Computed values

| compound | system | method | remark | smallest bond length d(Al–Al) [Å] | length of the longest aluminum–aluminum bond [Å] | Al–Zn bond length to the adsorbate [Å] |
|---|---|---|---|---|---|---|
| bare Al(111) | surface Al atom (bonded to 10 Al, and to Zn of the adsorbate; 2.3 Å below the adsorbate-free surface's top heavy atom) beside the adsorbed product of the step ZnEt* → Zn* + Et* (earlier: ZnEt2 dissociates at its bond to Et), coverage 0.91 per nm² | r2SCAN+rVV10 | the product may have lower forms | 2.74 | 2.88 | 2.57 |